rev-vdW-DF2 predicts that Zr₂TiCrS₈ in P3̄m1 has a V/N of 20.0 Å^3/atom.